## amorphous InGaZnO4 (cooled at 3 K/ps), Zn atom (bonded to 4 O; 3.79 Å from the defect) at an O vacancy holding one H (charge -1; as H on metal; the missing O was bonded to 3 Ga; nearest metals Ga at 1.9 Å, Ga at 2.4 Å, Ga at 2.5 Å, Ga at 2.7 Å and Zn at 3.4 Å)
r2SCAN results
remark: such values missed their lab check; a learned potential made the glass; it may ionize in a larger cell; metals trap two of the electrons, and in HSE06 such forms are almost never as stable as charge +1; the sign means little, as η is near 1
⁶⁷Zn quadrupolar coupling constant C_Q: -13.5 MHz
asymmetry parameter η of the electric field gradient tensor: 0.92

## amorphous multicomponent oxide with In, Ga and Zn cations in a mole ratio of 5:1:6, Zn atom (bonded to 4 O; 3.43 Å from the defect) at interstitial H (charge +1; as a hydroxyl; nearest metals Zn at 2.6 Å, In at 2.7 Å, In at 2.7 Å, In at 2.9 Å and Zn at 2.9 Å)
LAK on r²SCAN geometries results
remark: such values missed their lab check; a learned potential made the glass
⁶⁷Zn quadrupolar coupling constant C_Q: 7.2 MHz

## amorphous multicomponent oxide with In, Ga and Zn cations in a mole ratio of 5:1:3, Zn atom (bonded to 4 O; 3.40 Å from the defect) at an O vacancy (charge +2; the missing O was bonded to 1 Ga and 2 Zn; nearest metals Zn at 2.4 Å, Ga at 2.5 Å, Zn at 2.7 Å, Zn at 3.0 Å and Zn at 3.4 Å)
r2SCAN results
remark: such values missed their lab check; a learned potential made the glass; includes a lasting rearrangement of the glass
⁶⁷Zn quadrupolar coupling constant C_Q: -16.5 MHz
asymmetry parameter η of the electric field gradient tensor: 0.88

## amorphous Ga-Zn oxide (Ga:Zn = 1:5), Zn atom (bonded to 3 O; to 4 O without the defect; 2.42 Å from the defect) at an O vacancy (charge +2; the missing O was bonded to 1 Ga and 3 Zn; nearest metals Zn at 2.3 Å, Zn at 2.4 Å, Ga at 2.7 Å, Zn at 2.7 Å and Zn at 3.2 Å)
LAK on r²SCAN geometries results
remark: such values missed their lab check; a learned potential made the glass
⁶⁷Zn quadrupolar coupling constant C_Q: 57.9 MHz

## amorphous multicomponent oxide with In, Ga and Zn cations in a mole ratio of 4:2:3, Zn atom (bonded to 4 O at 1.92 to 2.05 Å), defect-free, melt-quenched sample 4
LAK on r²SCAN geometries results
remark: such values missed their lab check; a learned potential made the glass
⁶⁷Zn quadrupolar coupling constant C_Q: 25.9 MHz

## amorphous In-Zn oxide (In:Zn = 1:3), Zn atom (bonded to 4 O; 2.81 Å from the defect) at interstitial H (charge -1; as a hydroxyl; nearest metals Zn at 2.4 Å, In at 2.5 Å, Zn at 2.6 Å, In at 2.6 Å and Zn at 2.8 Å)
r2SCAN results
remark: such values missed their lab check; a learned potential made the glass; metals trap two of the electrons, and in HSE06 such forms are almost never as stable as charge +1; includes a lasting rearrangement of the glass; the sign means little, as η is near 1
⁶⁷Zn quadrupolar coupling constant C_Q: -20.8 MHz
asymmetry parameter η of the electric field gradient tensor: 0.93

## amorphous In-Zn oxide (In:Zn = 5:1), Zn atom (bonded to 5 O at 1.93 to 2.41 Å), defect-free, quenched sample 1
r²SCAN with semicore states results
remark: such values missed their lab check; a learned potential made the glass
⁶⁷Zn quadrupolar coupling constant C_Q: 32.2 MHz

## amorphous multicomponent oxide with In, Ga and Zn cations in a mole ratio of 1:1:4, Zn atom (bonded to 4 O; 3.51 Å from the defect) at an O vacancy holding two H (charge +2; as one H on metal and a hydroxyl; the missing O was bonded to 1 In and 3 Zn; nearest metals Zn at 1.9 Å, Zn at 2.0 Å, Zn at 2.4 Å, In at 2.6 Å and Ga at 3.1 Å)
LAK on r²SCAN geometries results
remark: such values missed their lab check; a learned potential made the glass
⁶⁷Zn quadrupolar coupling constant C_Q: -39.9 MHz

## amorphous Ga-Zn oxide (Ga:Zn = 1:2), Zn atom (with a share of the trapped electrons; neighbours O at 2.08, 2.10, 2.14 and 2.20 Å; nearest metal Zn at 2.52 Å; 4.44 Å from the defect) at interstitial H (charge -1; as a hydroxyl; nearest metals Ga at 2.4 Å, Zn at 2.5 Å, Zn at 2.5 Å, Zn at 2.6 Å and Zn at 3.0 Å)
LAK on r²SCAN geometries results
remark: such values missed their lab check; a learned potential made the glass; it may ionize in a larger cell; metals trap two of the electrons, and in HSE06 such forms are almost never as stable as charge +1
⁶⁷Zn quadrupolar coupling constant C_Q: 17.7 MHz
asymmetry parameter η of the electric field gradient tensor: 0.49

## amorphous multicomponent oxide with In, Ga and Zn cations in a mole ratio of 2:1:3, Zn atom (bonded to 4 O; 2.33 Å from the defect) at interstitial H (charge +1; as a hydroxyl; nearest metals Zn at 2.3 Å, In at 2.3 Å, Zn at 2.4 Å, Ga at 2.7 Å and Zn at 3.0 Å)
LAK on r²SCAN geometries results
remark: such values missed their lab check; a learned potential made the glass
⁶⁷Zn quadrupolar coupling constant C_Q: -14.1 MHz

## amorphous multicomponent oxide with In, Ga and Zn cations in a mole ratio of 1:1:2, Zn atom (bonded to 4 O; to 5 O without the defect; 3.99 Å from the defect) at an O vacancy holding one H (charge -1; as H on metal; the missing O was bonded to 2 In and 2 Zn; nearest metals Zn at 1.6 Å, In at 1.9 Å, Zn at 2.3 Å, In at 2.8 Å and Zn at 3.5 Å)
LAK on r²SCAN geometries results
remark: such values missed their lab check; a learned potential made the glass; metals trap two of the electrons, and in HSE06 such forms are almost never as stable as charge +1; the sign means little, as η is near 1
⁶⁷Zn quadrupolar coupling constant C_Q: 11.4 MHz

## amorphous ternary oxide containing indium and zinc in a mole ratio of 1 to 1, Zn atom (bonded to 4 O; 3.58 Å from the defect) at interstitial H (charge -1; as a hydroxyl; nearest metals Zn at 2.5 Å, Zn at 2.5 Å, Zn at 2.6 Å, In at 2.6 Å and In at 2.6 Å)
HSE06 on r²SCAN geometries results
remark: such values missed their lab check; a learned potential made the glass; metals trap two of the electrons, and in HSE06 such forms are almost never as stable as charge +1; the sign means little, as η is near 1
⁶⁷Zn quadrupolar coupling constant C_Q: -22.7 MHz

## amorphous multicomponent oxide with In, Ga and Zn cations in a mole ratio of 2:1:2, Zn atom (bonded to 4 O; 3.90 Å from the defect) at interstitial H (charge -1; as H on metal; nearest metals Zn at 1.8 Å, In at 1.8 Å, Zn at 3.0 Å, Ga at 3.0 Å and In at 3.0 Å)
HSE06 on r²SCAN geometries results
remark: such values missed their lab check; a learned potential made the glass; usually not the lowest form at this charge; includes a lasting rearrangement of the glass; the sign means little, as η is near 1
⁶⁷Zn quadrupolar coupling constant C_Q: -17.6 MHz

## amorphous multicomponent oxide with In, Ga and Zn cations in a mole ratio of 1:3:6, Zn atom (bonded to 4 O; 2.92 Å from the defect) at an O vacancy (charge +2; the missing O was bonded to 1 In and 2 Zn; nearest metals In at 2.3 Å, Zn at 2.6 Å, Zn at 2.9 Å, Zn at 2.9 Å and Zn at 3.1 Å)
HSE06 on r²SCAN geometries results
remark: such values missed their lab check; a learned potential made the glass
⁶⁷Zn quadrupolar coupling constant C_Q: -21.9 MHz

## amorphous ternary oxide containing indium and zinc in a mole ratio of 1 to 2, Zn atom (bonded to 4 O at 1.91 to 2.02 Å) (the higher in coupling of 2 such), defect-free, melt-quenched sample 1
r2SCAN results
remark: such values missed their lab check; a learned potential made the glass
⁶⁷Zn quadrupolar coupling constant C_Q: 30.5 MHz
asymmetry parameter η of the electric field gradient tensor: 0.53

## amorphous ternary oxide containing indium and zinc in a mole ratio of 1 to 5, Zn atom (bonded to 5 O; 3.68 Å from the defect) at an O vacancy (charge 0; the missing O was bonded to 4 Zn; nearest metals Zn at 1.5 Å, Zn at 1.8 Å, Zn at 2.0 Å, Zn at 2.4 Å and Zn at 3.2 Å)
HSE06 on r²SCAN geometries results
remark: such values missed their lab check; a learned potential made the glass
⁶⁷Zn quadrupolar coupling constant C_Q: -23.7 MHz